amorphous InGaZnO4 cooled from the melt at 270 K/ps, O atom (bonded to 2 In and 1 Zn; 3.24 Å from the defect) at interstitial H (charge -1; as H on metal; nearest metals Zn at 1.6 Å, In at 2.1 Å, Ga at 2.3 Å, Ga at 2.9 Å and Ga at 3.0 Å) by HSE06 on r²SCAN geometries (remark: such values missed their lab check; a learned potential made the glass; usually not the lowest form at this charge) → ¹⁷O quadrupolar coupling constant C_Q 4.70 MHz
Sc-doped antipolar orthorhombic Pbca HfO2 with 18.8% Sc on the cation sites and 4.69% charge-compensating O vacancies on the O sites, stress-free, one quasi-random Hf26Sc6O61 cell by HSE06 on r²SCAN+rVV10 geometries (remark: not checked against measurements; the polar phase is strongly distorted; a more distorted form of the stress-free polar phase is lower) → total energy difference with respect to the polar Pca2_1 polymorph -6.0 meV per formula unit
cubic Li2AuBi (F-43m), r2SCAN structure by hybrid DFT (HSE06) (remark: the lattice has imaginary phonons at 295 K in one or more functionals) → areal ballistic conductance for transport normal to the (001) plane 0.179 ×10¹⁵ S/m², areal ballistic conductance for transport normal to the (110) plane 0.166 ×10¹⁵ S/m², areal ballistic conductance for transport normal to the (111) plane 0.164 ×10¹⁵ S/m²
amorphous Ga2O3, O atom (bonded to 3 Ga; to 4 Ga without the defect; 1.96 Å from the defect) at an O vacancy (charge +2; the missing O was bonded to 3 Ga; nearest metals Ga at 1.9 Å, Ga at 2.1 Å, Ga at 2.3 Å, Ga at 3.0 Å and Ga at 3.1 Å) by HSE06 on r²SCAN geometries (remark: such values missed their lab check; a learned potential made the glass; includes a lasting rearrangement of the glass) → ¹⁷O quadrupolar coupling constant C_Q 5.71 MHz
wurtzite GaN (P63mc), Si on N's site, charge 0, spin 1/2, about C1 symmetry, nucleus: Ga with 3 N at 1.91 to 1.93 Å and 1 Si at 2.31 Å, 2.31 Å from the atom with the most spin by hybrid DFT (HSE06) (remark: the isotropic part lacks core polarization) → isotropic hf interaction constant a of ⁶⁹Ga 206 MHz, ⁶⁹Ga anisotropic hyperfine parameter b (A∥ = a + 2b) 68.2 MHz
Mn impurity in the coherent twin boundary (Σ3 [1-10](111) symmetric tilt) of FCC Rh, substituting for Rh, 1.33 solute atoms per nm² by LDA + Landauer transport (remark: the same calculation in r2SCAN missed its lab check on pure metals' clean boundaries; what a magnetic solute adds depends strongly on the functional; may not be converged) → spin-up specific resistance 0.180 fΩ m², spin-down specific resistance 0.282 fΩ m²
hexagonal Hf3Nb2Ga3 (P6_3/mcm), r2SCAN structure by LAK → (ρ₀λ)_a, constant mean free path 35.4 ×10⁻¹⁶ Ω m², ρ₀λ product along c (constant mean free path approximation) 25.9 ×10⁻¹⁶ Ω m², ρλ product (constant mean free path, from the direction-averaged conductivity) 31.5 ×10⁻¹⁶ Ω m²
amorphous SiO2 with 4.1 OH groups/nm², O atom (in a molecule with no bond to the surface; bonded to C and Si) of intact adsorbed SiPh(OMe)3, coverage 0.69 per nm² by PBEsol ΔSCF on r²SCAN+rVV10 geometries (remark: not checked against measurements; one small patch, and a learned potential made the glass; the surface is metastable, as it has a lower form) → core-level O 1s binding-energy shift (relative to O bonded to C and Si in gaseous SiPh(OMe)3) 0.13 eV
gas-phase reaction RuHF4 → RuF3 + HF by r²SCAN-D4//PBE0-D3(BJ) (remark: not checked against measurements; a lower saddle may have been missed) → Δ‡H at 298 K (one step) 74.3 kJ mol⁻¹
zinc-blende InP (F-43m), interstitial H, charge +1, C3v symmetry, local vibrational mode: the highest of 4 found about its light atoms, mainly a stretch of P-H by DFT (r2SCAN) (remark: further local modes may be missing) → fraction of the mode's kinetic energy localized on the defect's H atom 0.97, fractional contribution to the mode kinetic energy from a P neighbour 1.42 Å away from the H of the defect 0.03, angle between ⟨111⟩ and the displacement of the defect H atom 0 degrees
the fifth transition state in the aqueous cleavage of the Si-N bond of Si(NH2)2F-NHSiH3 (a cluster model of silicon nitride) by H3PO4, 1 further explicit water, etchant at 1 mol/L, associative path; at this point: H transfer by B3LYP-D4/C-PCM → Si–N distance to the leaving group 1.857 Å, imag. freq. (abs. value) 675 1/cm
MgF2(110), reaction Mg* + 2 F* + Ga(NMe2)3(g) → Mg vacancy + MgF(NMe2)(g) + GaF(NMe2)2(g) at a top Mg atom (originally bonded to 5 F), 1.58 nm² cell by rev-vdW-DF2//r²SCAN+rVV10 (remark: r2SCAN+rVV10 missed its lab check on which materials etch) → ΔE_rxn per atom removed (overall reaction) 6.13 eV
metathesis reaction TaF5 + SiH2I2 → TaF4I + SiH2FI in the gas phase by CCSD(T)//ωB97X-D3(BJ) (remark: not checked against measurements; its basis overbinds saddles with such heavy atoms, so the barrier is probably too low) → enthalpy of the singlet transition state relative to the separated reactants at 298 K 39.3 kJ mol⁻¹
the aqueous cleavage of the Nb-N bond of NbO(OH)2-NHNbO(OH)2 (a cluster model of the oxidised surface of a nitride of Nb) by HCl, 3 further explicit waters, etchant at 1 mol/L, its parts already together, a path on which the metal first binds the new group by ωB97M-V/SMD//B3LYP-D4 (remark: this method missed its lab check; includes the metal's uptake of water; the metal may hold too few waters; forms with a further bridge, which can be much lower, were left out) → G(reactant complex) − G(separated reactants) at 25 °C -85.0 kJ mol⁻¹, first transition-state free energy referenced to the reactants at infinite separation (niobium–chlorine bond formation, 25 °C) -62.9 kJ mol⁻¹, Gibbs free energy of the intermediate (bond intact, new non-water ligand on the metal) relative to the separated reactants at 25 °C -90.7 kJ mol⁻¹, G(product complex) − G(separated reactants) at 25 °C -123.7 kJ mol⁻¹
amorphous In-Ga-O with In:Ga = 1:2, O atom (bonded to 1 In and 2 Ga at 1.85 to 2.07 Å) (the lower in coupling of 2 such), defect-free, quenched sample 1 by DFT (r2SCAN) (remark: such values missed their lab check; a learned potential made the glass) → ¹⁷O quadrupolar coupling constant C_Q 4.59 MHz, η_Q 0.20
orthorhombic Si2ON2 (Cmc2_1), Pd-for-Si substitution (Pd_Si) by r²SCAN with HSE06 band edges (remark: less sure for a partly filled d or f shell; an unsure finite-size correction; the host's gap may be too narrow) → (2-/3-) level relative to the valence band maximum 4.93 eV, (2-/3-) level's depth below the conduction band minimum 1.68 eV, (3-/4-) level relative to the valence band maximum 5.60 eV, (3-/4-) level's depth below the conduction band minimum 1.01 eV
MgO, Li-for-Mg substitution (Li_Mg), charge -1, no free-carrier scattering, 1e20 defects/cm³, 300 K, relaxation-time approximation by HSE06 (partly with r²SCAN force constants) + T-matrix and Boltzmann transport (remark: the same calculation in r2SCAN missed its lab check on dopants that give free carriers; the defect's scattering is probably a little low) → 50% accumulation frequency of the lattice thermal conductivity 6.1 THz, phonon mean free path ℓ at which the normalised accumulated κ is 50% 41 nm
hydrogen interstitial (H_i) in amorphous In-Ga oxide with In:Ga = 1:5, mean over 8 sites with 1 In + 1 Ga around the site by hybrid DFT (HSE06) (remark: a learned potential made the glass; not checked against measurements; a larger cell would probably lower r2SCAN's barrier at some sites) → lowest E_b, metal-bound H → OH, single hop, charge -1 1.08 eV
CH3NH adsorbed on Si-terminated MnP-type RhSi(011) (axes b < a < c) by rev-vdW-DF2 → adsorbate net charge from Bader charge analysis -0.69 e, adsorption-induced work function change at a coverage of one adsorbate per 1.58 nm² -0.27 eV, highest harmonic wavenumber of the adsorbate 3452 1/cm
bare (010) surface of NiSi (space group Pnma, b < a and b < c), C atom (bonded to H and C, and to Si of the surface; one of 2 alike) of intact adsorbed C2H2, coverage 0.89 per nm² by r²SCAN ΔSCF on r²SCAN+rVV10 geometries (remark: its lab check passed, but had no case like this; the thin slab distorts; the surface is metastable, as it has a lower form) → C 1s binding energy (referenced to the Fermi level, calibrated to one measured line) 283.20 eV
gas-phase ion-pair formation e⁻ + Fe(acac) → Fe⁺ + acac⁻ + e⁻, acac: acetylacetonato by ωB97M-V//ωB97X-D3(BJ) (remark: not checked against measurements; a ground state's spin is unsure) → 0 K thermochemical limit for the reaction 8.57 eV
the aqueous cleavage of the Si-O bond of SiF3-OSi(OH)3 (a cluster model of SiO2) by water (helped by NH4⁺), 3 further explicit waters, etchant at 1 mol/L, associative path by ωB97M-V/SMD//B3LYP-D4 (remark: this method missed its lab check) → E_el(INT3, adduct) − E_el(separated reactants) -39.3 kJ mol⁻¹, TS4 electronic energy relative to infinitely separated reactants (Si-O bond scission) -36.4 kJ mol⁻¹, ΔE_elec of the product complex vs. separated reactants -40.3 kJ mol⁻¹
antipolar orthorhombic (Pbca) ZrO2 with Ti on 6.25% of the cation sites, clamped to the polar phase's (111) plane at -3% biaxial strain, in its own lowest orientation, one quasi-random Zr30Ti2O64 cell by DFT (LDA) (remark: not checked against measurements) → shortest axis of the pseudocubic unit cell 4.927 Å, length of the middle pseudocubic axis 4.958 Å, max(a_pc, b_pc, c_pc) 5.136 Å
gaseous BH3(CO), name: carbonyltrihydridoboron by ωB97M-V without VV10//ωB97X-D3(BJ) → net dipole moment 1.63 D
cubic IrAl (Pm-3m), substrate-free layer, 0.64 nm thick, parallel to the (110) plane, 3 atomic layers, with 7.9 N atoms/nm² adsorbed in an ordered layer on the top face by RPBE on rescaled r²SCAN geometries (remark: this method missed its lab check on elements' work functions) → electron work function W, mean of the top and bottom sides 5.33 eV
aqueous binding of C7H3NO4²⁻ to [Ni(H2O)6]²⁺ yielding [Ni(C7H3NO4)(H2O)3] + 3 H2O, ligand, in any protonation state: dipicolinate by PBE0-D3(BJ)/SMD//B3LYP-D4 with no outer waters (remark: the same calculation in ωB97M-V/SMD missed its lab check; the method's mean absolute error on like measurements is 8.8 log units) → log10 of the complex formation constant at 25 °C 20.6
Zr silicate Zr-O scission by OH⁻ (Zr(OH)3-OSi(OH)3 cluster, aqueous phase), 3 further explicit waters, etchant at 1 mol/L, hydrolysis by r²SCAN-D4/SMD//B3LYP-D4 (remark: this method missed its lab check; the metal has fewer neighbors than in many solids, so may react far more easily than its film; the metal may hold too few waters; ωB97M-V's barriers on metals are below measured ones; forms with a further bridge, which can be much lower, were left out) → maximum Gibbs energy rise from the reactants or any minimum to a later transition state at 25 °C 39.2 kJ mol⁻¹, base-10 logarithm of the per-bond Eyring rate in s⁻¹ at 25 °C and an etchant concentration of 1 mol L⁻¹ 5.9
the reaction AlClI2* → AlI2* + Cl* on Al/Co-terminated CoAl(110) by harmonic transition-state theory on RPBE//rev-vdW-DF2 (remark: an adsorbate has partly split) → lg(k_fwd/s⁻¹) at 200 °C 1.3, lg(k_fwd/s⁻¹) at 300 °C 3.3, lg(k_fwd/s⁻¹) at 400 °C 4.8
amorphous AlOF, reaction AlH* + F* + SiH4(g) → AlH2* + SiH3F(g) at a top Al atom (originally bonded to 4 F and 2 O), in a rebuilt form of the surface, 1.39 nm² cell by r²SCAN+rVV10 (remark: not checked against measurements; a state may be metastable; one site of one small amorphous model) → reaction energy of the ligand uptake step 1.09 eV
gas-phase dissociation NHiPr → MeCH=NH + CH3, parent molecule: isopropylaminyl radical by CCSD(T)//ωB97X-D3(BJ) (remark: not checked against measurements) → BDE(0 K) 0.66 eV
pristine Ru(0001), surface Ru atom (bonded to 9 Ru, and to Hf of the adsorbate; level with the adsorbate-free surface's top heavy atom) beside intact adsorbed HfF4, coverage 0.99 per nm² by PBEsol ΔSCF on r²SCAN+rVV10 geometries (remark: its lab check passed, but had no case like this) → Ru 3d5/2 binding energy (referenced to the Fermi level, calibrated to one measured line) 279.51 eV, ΔBE(Ru 3d5/2) vs. the substrate peak -0.48 eV
Al_ad on free-standing ML 2H-MoS2 by hybrid DFT (HSE06) (remark: depends on the cell's size; not checked against measurements) → neutral-state formation energy with face-centred cubic aluminum as the reference phase 2.10 eV